DFT results

Q: What does r²SCAN give for cubic CdO2 [Pa-3]?
A: The lattice constant a is 5.331 Å.
In experiments on it, a = 5.27 Å (pyrite type).

Q: What does GGA-PBEsol give for a free-standing 2D crystal of Nb2 Pt2 S3 Se1 Te4?
A: The density of states within about 0.4 eV of the Fermi level is 0.489 states/eV per atom and the energy of mixing from NbPtSe2Te2 and NbPtS2Te2 as such sheets is 1.549 meV/atom.